Compound; Case; Theory; Remark; Result
B diffusion in bulk Ru; -; DFT (PBEsol); the same calculation in r2SCAN missed its lab check; migration barrier of interstitial B 1.81 eV
B diffusion along the coincidence-site-lattice interface between Cu(111) and Ru(0001); 13:12 coincidence cell, rotation angle 16.1°, Ru strained by -2.7% and -2.7%; DFT (PBEsol); "the same calculation in r2SCAN missed its lab check; an idealized interface"; "interstitial B migration energy along [-101] 0.80 eV; interstitial B migration energy along [1-21] 0.80 eV"
B diffusion along the coincident-site Rh(111)/SiO2(0001) heterointerface (O-terminated α-quartz SiO2); 13:4 coincidence cell, rotation angle 13.9°, SiO2 strained by -1.5% and -1.5%; r2SCAN meta-GGA; "this method missed its lab check; an idealized interface; metastable, as the host can rebuild around the defect; a path might leave an antisite behind; some host atoms leave their sites in the lowest form"; "interstitial B migration energy along [-101] 1.37 eV; interstitial B migration energy along [1-21] 1.37 eV"